According to r²SCAN+rVV10, the (111) surface of LiSn2Te3 (P4/mmm) (remark: perhaps lowered by a distortion) has a surface energy of 0.34 J/m². According to r²SCAN+rVV10, Pr2C24Br5 (C2/m) has a shear modulus of 65 GPa and a Young's modulus of 161 GPa.